- normal Si-Si bond near the interface between SiO2 and Si0.5Ge0.5(001) strained to the Si lattice constant, 1.6 Å into the Si0.5Ge0.5 from interface 1, total charge 0, reaction: Si-Si + HCl → Si-Cl + H-Si: DFT-r2SCAN (remark: one path at one site in one model; more than one step, with one saddle converged; not checked against measurements) transition-state energy relative to the isolated neutral site and gas-phase HCl 1.85 eV